At the r2SCAN level, fluorite CoSi₂ Σ5 (310)[001] symmetric tilt grain boundary with Cl replacing Co (1.12 solute atoms per nm²) (remark: not checked against measurements; a lower structure may exist) shows a segregation energy from the same sort of site in bulk CoSi2 (negative if bound) (most stable site) of -0.60 eV.